Calculated properties

an N dangling bond (backed by two Si) near the interface of SiO2 on Si3N4 (model 2), 2.9 Å into the amorphous Si3N4 from interface 2 by HSE06 (remark: one site in one model; shallow levels aren't counted) → stable charge with the Fermi level at the VBM of amorphous Si3N4 0.00 e, stable charge with the Fermi level at the CBM of amorphous Si3N4 -1 e